| compound | symmetry | case | theory | result |
|---|---|---|---|---|
| Au2MoNb2 | I4/mmm | - | LAK | electronic DOS in a window of about ±0.2 eV centered on the Fermi energy 0.541 states/eV per atom |
| Al3B2P3Sb2 | R3m | on the lattice of Al3B2P3As2 | DFT (PBEsol) | electronic DOS in a window of about ±0.2 eV centered on the Fermi energy 0.174 states/eV per atom |
| CoNb3 | Pm-3n | - | DFT (PBEsol) | electronic DOS in a window of about ±0.2 eV centered on the Fermi energy 0.913 states/eV per atom; Hill-averaged shear modulus G_H 89.19 GPa; E_Hill 234.1 GPa; c11 400.1 GPa; c12 111.4 GPa; c44 63.95 GPa |
| MnCoPtNi | Pmmm | -1.5% biaxial strain in the (001) plane | WC | electronic DOS in a window of about ±0.2 eV centered on the Fermi energy 1.366 states/eV per atom; mean Fermi velocity ⟨v_F⟩ 2.444 10⁵ m/s; spin polarization around the Fermi energy 4.62 %; max. atomic spin moment m_s 3.136 μB |
| WCoGe | P63mc | - | DFT (PBEsol) | electronic DOS in a window of about ±0.2 eV centered on the Fermi energy 0.933 states/eV per atom; Hill-averaged shear modulus G_H 84.84 GPa; E_Hill 225.7 GPa; c11 383.4 GPa; c12 190.5 GPa; c13 152.1 GPa |
| RuMoNb | P4/nmm | - | HSE12s | electronic DOS in a window of about ±0.2 eV centered on the Fermi energy 0.459 states/eV per atom |
| FeCo4 | R-3m | on the lattice of IrCo4 | DFT-LDA | electronic DOS in a window of about ±0.2 eV centered on the Fermi energy 1.244 states/eV per atom; spin polarization around the Fermi energy -70.99 %; max. atomic spin moment m_s 2.452 μB |
| GaMg2 | P-62m | - | rSCAN | electronic DOS in a window of about ±0.2 eV centered on the Fermi energy 0.266 states/eV per atom |
| Zr3S5Te | P3m1 | +1.5% uniaxial strain along [11-20] | r2SCAN+SOC | electronic DOS in a window of about ±0.2 eV centered on the Fermi energy 0.191 states/eV per atom |
| GaMn3Hf2 | R-3m | +1% biaxial strain in the (0001) plane, other dimensions held | HSE06 hybrid DFT | electronic DOS in a window of about ±0.2 eV centered on the Fermi energy 0.469 states/eV per atom; E(ε) − E(0) 4.296 meV per atom; average in-plane stress (tensile positive) 4.675 GPa |
| PtFe7 | Im-3m | on the lattice of Fe7Ni | WC | electronic DOS in a window of about ±0.2 eV centered on the Fermi energy 0.850 states/eV per atom; spin polarization around the Fermi energy 5.13 %; max. atomic spin moment m_s 2.554 μB |
| ZrSn2 | I4/mcm | on the lattice of NbSn2 | r2SCAN meta-GGA | electronic DOS in a window of about ±0.2 eV centered on the Fermi energy 0.696 states/eV per atom |
| NiRu5 | P-6m2 | at 10 GPa | r2SCAN meta-GGA | electronic DOS in a window of about ±0.2 eV centered on the Fermi energy 0.883 states/eV per atom |
| Nb2Ge | P-62m | - | AM05 | electronic DOS in a window of about ±0.2 eV centered on the Fermi energy 0.959 states/eV per atom |
| NiTa | P4/nmm | - | AM05 | electronic DOS in a window of about ±0.2 eV centered on the Fermi energy 0.541 states/eV per atom; mean Fermi velocity ⟨v_F⟩ 4.332 10⁵ m/s |
| Sn4AuCo | P4/mmm | - | r2SCAN meta-GGA | electronic DOS in a window of about ±0.2 eV centered on the Fermi energy 0.471 states/eV per atom; direction-averaged Drude plasma frequency 4.919 eV; bare in-plane plasma frequency ω_p,ab 4.862 eV; Drude plasma frequency for light polarized along c 5.031 eV; orientation-averaged ρλ product 15.52 10⁻¹⁶ Ω m²; (ρλ)_ab 16.41 10⁻¹⁶ Ω m² |